With r²SCAN+rVV10, we obtain for a surface Al atom (bonded to 3 O, and to O of the adsorbate; 0.4 Å above the adsorbate-free surface's top heavy atom) beside reacted AlMe2(OiPr) (split into C4H10AlO (on Al and O) and CH3 (on Al)) on clean α-Al2O3(0001) slab (surface coverage 0.73 nm⁻²) (remark: other products may be lower) a min. Al-O bond distance of 1.72 Å, a largest bond length d(Al–O) of 1.79 Å and an Al–O bond length to the adsorbate of 1.86 Å.